Q: What does r2SCAN meta-GGA give for SnBe$_4$As$_{11}$ (space group No. 12)?
A: The bulk elastic modulus is 41 GPa.

Q: What does r2SCAN meta-GGA give for Au$_3$Cu$_4$ (space group No. 71)?
A: The bulk elastic modulus is 159 GPa.